When a neutral In vacancy (next to 4 N) in In4N2PAs (P3m1) (32-atom cell) is calculated with DFT (PBEsol), the density of states within about 0.4 eV of the Fermi level is 0.293 states/eV per atom.
We ran r2SCAN+rVV10+SOC on S substituting for Te (8-fold site) in Y7Co2Te2 (Imm2) (1 in 6) (remark: doubtful: it includes the strain energy of another functional's geometry) and found that its substitution energy is -0.86 eV.